DFT results

amorphous SiO2 with 4.1 OH per 100 Å² of surface, CF3C2H4SH adsorbed, 1.45 nm² cell; r2SCAN+rVV10 (remark: not checked against measurements; one patch of a glass that a learned potential made; the slab has a lower form); E_ads of the molecule (negative = bound): -0.82 eV